First-principles data

- O1 Si1 Zn3 (space group #74): GGA-PBEsol heat of formation -0.22 eV/atom
- As4 Ca1 Sr1 (space group #12): r²SCAN heat of formation -0.73 eV/atom
- BaAgN (space group C2/c): PET-OMat-S (machine-learned potential) heat of formation -0.19 eV/atom
- Cs1 Po1 (space group #55): r²SCAN+SOC (remark: doubtful: it includes the strain energy of another functional's geometry) heat of formation -0.88 eV/atom
- F6 Li1 Na1 Ti1 (space group #149): RPA@r²SCAN heat of formation -3.32 eV/atom
- Ge2 Ni2 Ti1 Zr1 (space group #31): SevenNet-0 (machine-learned potential) heat of formation -0.75 eV/atom
- Mg2 O8 P2 Sr1 (space group #147): AM05 heat of formation -2.73 eV/atom
- Ca1 Sn4 Sr1 (space group #10): WC heat of formation -0.55 eV/atom
- C12H8N4O2 (space group #12): r²SCAN+D3(BJ) heat of formation -0.05 eV/atom
- At2 Cd1 (space group #186): GAM (remark: doubtful: it includes the strain energy of another functional's geometry) heat of formation -0.62 eV/atom
- MgInCl5 (space group Immm): GGA-PBEsol heat of formation -1.31 eV/atom
- Mo1 Nb6 Pd1 (space group #139): vdW-DF-cx (remark: doubtful: it includes the strain energy of another functional's geometry) heat of formation -0.08 eV/atom
- Cu1 Fe1 Ga2 Ir2 Ti2 (space group #82): optPBE-vdW (remark: doubtful: it includes the strain energy of another functional's geometry) heat of formation -0.52 eV/atom
- F1 N1 Si1 Sn1 Zn6 (space group #216): r²SCAN heat of formation 0.16 eV/atom
- Al2 Ge1 Sn5 Ti4 (space group #8): vdW-DF-C09 (remark: doubtful: it includes the strain energy of another functional's geometry) heat of formation -0.31 eV/atom
- Ag3 Hg1 Se2 (space group #155): SevenNet-l3i5 (machine-learned potential) (remark: doubtful: it relaxed to a cell whose proportions differ from the given one's by over 8%) heat of formation -0.02 eV/atom
- Mn2 S1 Se1 (space group #141): GGA-PBEsol (remark: not the ground state) heat of formation -0.35 eV/atom
- Au1 In3 Ti4 (space group #123): optB88-vdW (remark: doubtful: it includes the strain energy of another functional's geometry) heat of formation -0.21 eV/atom
- Hg2 Se3 Zn1 (space group #164): GGA-PBEsol heat of formation -0.21 eV/atom
- Ir1 Si1 Ti1 (space group #62): GGA-PBEsol heat of formation -1.04 eV/atom
- Hg4 Mg3 Se7 (space group #160), R3m atomic arrangement with 29% mixed pairs: r²SCAN heat of formation -0.76 eV/atom
- Al3 Co2 (space group #164): OFR2 heat of formation -0.44 eV/atom
- Pb2YNbO6 (space group C2/m): DFT-LDA (remark: doubtful: it includes the strain energy of another functional's geometry) heat of formation -2.61 eV/atom
- Co3 Pd1 (space group #187): GGA-PBEsol heat of formation 0.09 eV/atom